crystal  case  theory  remark  result
gaseous Si(vinyl)4  name: tetravinylsilane  G0W0@ωB97X-D3(BJ)//ωB97X-D3(BJ)  -  binding energy of the occupied level numbered 7 from the HOMO, degenerate sets counted once 15.6 eV; binding energy of the occupied level numbered 8 from the HOMO, degenerate sets counted once 16.6 eV; binding energy of the occupied level numbered 9 from the HOMO, degenerate sets counted once 18.8 eV; binding energy of the occupied level numbered 10 from the HOMO, degenerate sets counted once 19.7 eV
gaseous MoOF3  name: trifluorooxomolybdenum  G0W0@ωB97X-D3(BJ)//ωB97X-D3(BJ)  not checked against measurements  binding energy of the occupied level numbered 7 from the HOMO, degenerate sets counted once 16.2 eV; binding energy of the occupied level numbered 8 from the HOMO, degenerate sets counted once 16.4 eV; binding energy of the occupied level numbered 9 from the HOMO, degenerate sets counted once 16.9 eV; binding energy of the occupied level numbered 10 from the HOMO, degenerate sets counted once 17.1 eV; binding energy of the occupied level numbered 11 from the HOMO, degenerate sets counted once 17.3 eV; binding energy of the occupied level numbered 12 from the HOMO, degenerate sets counted once 17.6 eV
gaseous S(NMe2)2  name: bis(dimethylamido)sulfur  G0W0@ωB97X-D3(BJ)//ωB97X-D3(BJ)  -  binding energy of the occupied level numbered 7 from the HOMO, degenerate sets counted once 13.8 eV; binding energy of the occupied level numbered 8 from the HOMO, degenerate sets counted once 14.3 eV; binding energy of the occupied level numbered 9 from the HOMO, degenerate sets counted once 15.1 eV; binding energy of the occupied level numbered 10 from the HOMO, degenerate sets counted once 15.3 eV; binding energy of the occupied level numbered 11 from the HOMO, degenerate sets counted once 15.3 eV; binding energy of the occupied level numbered 12 from the HOMO, degenerate sets counted once 15.9 eV
gaseous WCl3Br  name: bromotrichlorotungsten  G0W0@ωB97X-D3(BJ)//ωB97X-D3(BJ)  not checked against measurements  binding energy of the occupied level numbered 7 from the HOMO, degenerate sets counted once 12.8 eV; binding energy of the occupied level numbered 8 from the HOMO, degenerate sets counted once 13.1 eV; binding energy of the occupied level numbered 9 from the HOMO, degenerate sets counted once 13.1 eV; binding energy of the occupied level numbered 10 from the HOMO, degenerate sets counted once 13.4 eV; binding energy of the occupied level numbered 11 from the HOMO, degenerate sets counted once 13.9 eV; binding energy of the occupied level numbered 12 from the HOMO, degenerate sets counted once 14.5 eV
gaseous pyrrolidine  -  G0W0@ωB97X-D3(BJ)//ωB97X-D3(BJ)  -  binding energy of the occupied level numbered 7 from the HOMO, degenerate sets counted once 16.0 eV; binding energy of the occupied level numbered 8 from the HOMO, degenerate sets counted once 17.1 eV; binding energy of the occupied level numbered 9 from the HOMO, degenerate sets counted once 19.2 eV; binding energy of the occupied level numbered 10 from the HOMO, degenerate sets counted once 20.0 eV
gaseous RuF2  name: ruthenium difluoride  G0W0@ωB97X-D3(BJ)//ωB97X-D3(BJ)  not checked against measurements  binding energy of the occupied level numbered 7 from the HOMO, degenerate sets counted once 14.0 eV; binding energy of the occupied level numbered 8 from the HOMO, degenerate sets counted once 14.3 eV; binding energy of the occupied level numbered 9 from the HOMO, degenerate sets counted once 14.5 eV; binding energy of the occupied level numbered 10 from the HOMO, degenerate sets counted once 15.8 eV; binding energy of the occupied level numbered 11 from the HOMO, degenerate sets counted once 15.9 eV; binding energy of the occupied level numbered 12 from the HOMO, degenerate sets counted once 16.9 eV
gaseous GeMe3(vinyl)  name: trimethyl(vinyl)germane  G0W0@ωB97X-D3(BJ)//ωB97X-D3(BJ)  -  binding energy of the occupied level numbered 7 from the HOMO, degenerate sets counted once 14.5 eV; binding energy of the occupied level numbered 8 from the HOMO, degenerate sets counted once 15.2 eV; binding energy of the occupied level numbered 9 from the HOMO, degenerate sets counted once 16.4 eV; binding energy of the occupied level numbered 10 from the HOMO, degenerate sets counted once 18.9 eV
gaseous TiF2(NMe2)  name: (dimethylamido)difluorotitanium  G0W0@ωB97X-D3(BJ)//ωB97X-D3(BJ)  not checked against measurements  binding energy of the occupied level numbered 7 from the HOMO, degenerate sets counted once 14.6 eV; binding energy of the occupied level numbered 8 from the HOMO, degenerate sets counted once 15.3 eV; binding energy of the occupied level numbered 9 from the HOMO, degenerate sets counted once 15.7 eV; binding energy of the occupied level numbered 10 from the HOMO, degenerate sets counted once 16.0 eV; binding energy of the occupied level numbered 11 from the HOMO, degenerate sets counted once 16.4 eV; binding energy of the occupied level numbered 12 from the HOMO, degenerate sets counted once 20.5 eV